Calculated properties

According to a mean-field microkinetic model on rev-vdW-DF2 (worse than guessing on published processes), thermal ScCl$_3$–Si$_2$Cl$_6$–H$_2$ ALD of ScSi onto a ScSi(010) slab terminated by both Sc and Si (axes c < a < b) (doses: 10 Pa for 2 s then 100 Pa for 10 s then 100 Pa for 10 s, with 5 s purges) (remark: this model missed its lab check; the model has no silicide that is richer in Si; some by-products' volatility is assumed; saturation is unsure, as dense layers rebuild the surface; no growth of ScSi, with solid ScCl3 favoured; that may be false, as this functional puts deposition too far uphill; growth may be false, as a reactant would probably just condense) has a net Sc deposition per ALD cycle at 100 °C of 0.00 atoms/nm².